Calculated properties

When the etch step (*O)3Si(SH) + H2O(g) → (*O)3Si(OH) + H2S(g) (H2O replacing SH) on α-cristobalite SiO₂ cut along the (101) plane and hydroxylated to 4.9 Q³ Si–OH groups per nm² (1.63 nm² surface cell) is calculated with transition-state theory on r2SCAN+rVV10 (remark: this method missed its lab check on barriers; a higher saddle may lie on the way), the log₁₀[r(1 Torr, 250 °C)/s⁻¹] for reaction from the gas phase (r per free site) is -3.6, the log₁₀[r(1 Torr, 600 °C)/s⁻¹] for reaction from the gas phase (r per free site) is -1.3, the log10 of the rate constant in s⁻¹ for passage from the adsorbed state through the TS at 25 °C is -8.5, the log10 of the rate constant in s⁻¹ for passage from the adsorbed state through the TS at 250 °C is 0.5 and the log10 of the rate constant in s⁻¹ for passage from the adsorbed state through the TS at 600 °C is 5.2.